Calculated properties

Q: What does learned potential, on a structure that it relaxed and DFT didn't give for the (10-11) surface plane of Co13 Fe4 Sm2 (R3m, no. 160) (slab: large)?
A: The MLIP adsorption energy of H2O at the MLIP-relaxed geometry, without DFT relaxation is -0.85 eV, the MLIP adsorption energy of NH3 at the MLIP-relaxed geometry, without DFT relaxation is -0.97 eV and the E_ads(H2O) − E_ads(NH3) (MLIP energies, MLIP-relaxed geometry, no DFT relaxation) is 0.123 eV.